Calculated properties

With DFT-LDA, we obtain for a neutral vacant nickel site (12-fold site) in dinickel silicide (Ni2Si) (space group Pmmn) (silicon-rich, 36 atoms/cell) (remark: doubtful: it includes the strain energy of another functional's geometry) a defect formation enthalpy ΔHf of 0.52 eV.